compound & symmetry & case & method & remark & result \\
\hline
MgO & - & Re on the Mg site, net spin 2 μB at charge +3 and 3 μB at charge +2 & hybrid DFT (HSE06) & - & ΔQ (+3/+2) 1.04 amu^½ Å; maximum atomic displacement between charge states +3 and +2 0.09 angstrom \\
GaAs & - & H-vacancy pair (H$_\text{i}$–V$_\text{Ga}$), net spin 1 μB at charge -1 and 0 μB at charge -2 & HISS & - & ΔQ (-1/-2) 3.93 amu^½ Å; maximum atomic displacement between charge states -1 and -2 0.32 angstrom \\
Si & - & N-Al pair (N$_\text{Si}$–Al$_\text{Si}$), net spin 0 μB at charge 0 and 1 μB at charge -1 & hybrid DFT (HSE06) & - & ΔQ (0/-1) 4.55 amu^½ Å; maximum atomic displacement between charge states 0 and -1 0.58 angstrom \\
wurtzite AlN & P63mc & Ge on Al's site next to a vacancy of N, net spin 1 μB at charge +1 and 0 μB at charge 0 & hybrid DFT (HSE06) & - & ΔQ (+1/0) 1.68 amu^½ Å; maximum atomic displacement between charge states +1 and 0 0.14 angstrom \\
ZnGaInO$_{4}$ & P2/m, #10 & O-O pair (O$_\text{i}$–O$_\text{i}$), with its cations ordered, net spin 0 μB at charge 0 and 1 μB at charge -1, in a metastable form at charge 0 & DFT (r2SCAN) & it has rearranged away from the named sites; one charge is never the lowest (negative U); the pair isn't bound at some charges & ΔQ (0/-1) 9.53 amu^½ Å; maximum atomic displacement between charge states 0 and -1 1.25 angstrom \\
β-Ga$_{2}$O$_{3}$ & C2/m, #12 & vacancy-N pair (V$_\text{Ga}$–N$_\text{O}$), on the Ga site with 4 O neighbours at a mean 1.84 Å and the O site with 3 Ga neighbours at a mean 1.87 Å, net spin 1 μB at charge +1 and 2 μB at charge 0, in a metastable form at charge +1 & hybrid DFT (HSE06) & it has rearranged away from the named sites; the same atoms are lower as another defect; one charge is never the lowest (negative U) & ΔQ (+1/0) 5.74 amu^½ Å; maximum atomic displacement between charge states +1 and 0 0.79 angstrom \\
GaP & - & Ti on the Ga site, net spin 0 μB at charge +1 and 1 μB at charge 0 & HISS & - & ΔQ (+1/0) 1.23 amu^½ Å; maximum atomic displacement between charge states +1 and 0 0.06 angstrom \\
α-Al2O3 & R-3c & As on Al's site, net spin 0 μB at charge -2 and 1 μB at charge -3 & hybrid DFT (HSE06) & one charge is never the lowest (negative U) & ΔQ (-2/-3) 3.14 amu^½ Å; maximum atomic displacement between charge states -2 and -3 0.27 angstrom \\
GaN & - & Mg-Li pair (Mg$_\text{Ga}$–Li$_\text{Ga}$), net spin 1 μB at charge -2 and 0 μB at charge -3 & HISS & the pair isn't bound at some charges & ΔQ (-2/-3) 1.77 amu^½ Å; maximum atomic displacement between charge states -2 and -3 0.24 angstrom \\
monoclinic HfO2 & P21/c & interstitial H next to interstitial O, net spin 1 μB at charge -2 and 0 μB at charge -3, in a metastable form at charge -3 & HISS & one charge is never the lowest (negative U); the pair isn't bound at some charges & ΔQ (-2/-3) 9.98 amu^½ Å; maximum atomic displacement between charge states -2 and -3 1.01 angstrom \\
low quartz (SiO$_{2}$) & - & P-P pair (P$_\text{Si}$–P$_\text{Si}$), net spin 1 μB at charge +1 and 0 μB at charge 0 & HISS & one charge is never the lowest (negative U) & ΔQ (+1/0) 4.77 amu^½ Å; maximum atomic displacement between charge states +1 and 0 0.68 angstrom \\
anatase (TiO$_{2}$) & - & Cu on the Ti site, net spin 3 μB at charge 0 and 2 μB at charge -1 & DFT (r2SCAN) & the same atoms are lower as another defect & ΔQ (0/-1) 2.12 amu^½ Å; maximum atomic displacement between charge states 0 and -1 0.16 angstrom \\